[HSE06 (partly with r2SCAN force constants) + T-matrix] ZB GaAs, Br incorporated on the As sublattice, charge +2 (remark: not checked against measurements; the defect's scattering is probably a little low; a charged defect's resonance can depend on the cell's size): ν_res, lowest resonant scattering frequency of phonons, sharp or broad, from phase shifts = 2.7 THz
[r2SCAN + T-matrix] c-Si, Al interstitial defect, charge +1 (remark: not checked against measurements): ν_res, lowest resonant scattering frequency of phonons, sharp or broad, from phase shifts = 7.1 THz
[HSE06 (partly with r2SCAN force constants) + T-matrix] rutile GeO2, In incorporated on the Ge sublattice, charge -1 (remark: not checked against measurements; the defect's scattering is probably a little low; a charged defect's resonance can depend on the cell's size): ν_res, lowest resonant scattering frequency of phonons, sharp or broad, from phase shifts = 3.4 THz
[r2SCAN + T-matrix] cubic AlAs, F interstitial defect, charge -1 (remark: not checked against measurements; the defect's scattering is probably a little low; a charged defect's resonance can depend on the cell's size): ν_res, lowest resonant scattering frequency of phonons, sharp or broad, from phase shifts = 2.3 THz
[PBEsol (partly with r2SCAN force constants) + T-matrix] wurtzite AlN (space group P6_3mc, #186), Pd incorporated on the Al sublattice, neutral, 3 unpaired electrons (remark: not checked against measurements; leaves out scattering by the defect's spin or reorientation): ν_res, lowest resonant scattering frequency of phonons, sharp or broad, from phase shifts = 3.0 THz
[HSE06 (partly with r2SCAN force constants) + T-matrix] monoclinic HfO2, F incorporated on the O sublattice, threefold O site, charge +1 (remark: not checked against measurements; the defect's scattering is probably a little low; a charged defect's resonance can depend on the cell's size; the host's anharmonic force constants fit less well than usual): ν_res, lowest resonant scattering frequency of phonons, sharp or broad, from phase shifts = 6.7 THz
[r2SCAN + T-matrix] diamond (C), Cu interstitial defect, charge +1 (remark: not checked against measurements; rough, as a distortion around the defect is nearly unstable): ν_res, lowest resonant scattering frequency of phonons, sharp or broad, from phase shifts = 1.9 THz
[r2SCAN + T-matrix] beta-Si3N4 (space group P63/m), interstitial Fe, charge +2, 4 unpaired electrons (remark: not checked against measurements; the defect's scattering is probably a little low; a charged defect's resonance can depend on the cell's size; leaves out scattering by the defect's spin or reorientation; this method makes the pure crystal's conductivity far too high; rough, as an atom is too loosely held to be harmonic): ν_res, lowest resonant scattering frequency of phonons, sharp or broad, from phase shifts = 1.5 THz
[HSE06 (partly with r2SCAN force constants) + T-matrix] bixbyite In2O3 (space group Ia-3, #206), Zn interstitial defect, charge +2 (remark: not checked against measurements; the defect's scattering is probably a little low; a charged defect's resonance can depend on the cell's size): ν_res, lowest resonant scattering frequency of phonons, sharp or broad, from phase shifts = 2.1 THz
[r2SCAN + T-matrix] wurtzite BeO, H incorporated on the O sublattice, charge +1 (remark: not checked against measurements; the defect's scattering is probably a little low; a charged defect's resonance can depend on the cell's size): ν_res, lowest resonant scattering frequency of phonons, sharp or broad, from phase shifts = 6.3 THz
[HSE06 (partly with r2SCAN force constants) + T-matrix] 4H-SiC (space group P6_3mc, #186), vanadium incorporated on the C sublattice, 4H polytype, quasi-cubic (k) C site, charge +3, V relaxed off the site, like an interstitial beside a vacancy (remark: not checked against measurements; the defect's scattering is probably a little low; a charged defect's resonance can depend on the cell's size; from a small supercell, whose images affect the defect strongly): ν_res, lowest resonant scattering frequency of phonons, sharp or broad, from phase shifts = 4.4 THz
[PBEsol (partly with r2SCAN force constants) + T-matrix] zincblende Ge0.5Si0.5 (space group F-43m, #216), Co incorporated on the Si sublattice, ordered model, neutral, 1 unpaired electron (remark: not checked against measurements; leaves out scattering by the defect's spin or reorientation; rough, as its electronic state depends on the k-points; the real, disordered material conducts heat much less well): ν_res, lowest resonant scattering frequency of phonons, sharp or broad, from phase shifts = 1.7 THz
[r2SCAN + T-matrix] rhombohedral ZnInGaO4 (space group R3m, #160), Zr incorporated on the Ga sublattice, ordered model, charge +1 (remark: not checked against measurements; the defect's scattering is probably a little low; a charged defect's resonance can depend on the cell's size; the real, disordered material conducts heat much less well): ν_res, lowest resonant scattering frequency of phonons, sharp or broad, from phase shifts = 3.0 THz
[HSE06 (partly with r2SCAN force constants) + T-matrix] cubic BN (space group F-43m, #216), Mg incorporated on the B sublattice, charge +1, 2 unpaired electrons (remark: not checked against measurements; the defect's scattering is probably a little low; a charged defect's resonance can depend on the cell's size; leaves out scattering by the defect's spin or reorientation; rough, as its spin state depends on the k-points): ν_res, lowest resonant scattering frequency of phonons, sharp or broad, from phase shifts = 8.3 THz
[r2SCAN + T-matrix] alpha-Al2O3 (space group R-3c), vacancy on Al's site, charge -3 (remark: not checked against measurements; the defect's scattering is probably a little low; a charged defect's resonance can depend on the cell's size; the change in the bonds probably reaches beyond the atoms calculated; a lower structure may have been missed; this charge state may not be the stable one): ν_res, lowest resonant scattering frequency of phonons, sharp or broad, from phase shifts = 7.4 THz
[r2SCAN + T-matrix] beta-Ga2O3 (space group C2/m, #12), As incorporated on the O sublattice, threefold (two tetrahedral Ga neighbors) O site, charge +1 (remark: not checked against measurements; the defect's scattering is probably a little low; a charged defect's resonance can depend on the cell's size): ν_res, lowest resonant scattering frequency of phonons, sharp or broad, from phase shifts = 2.0 THz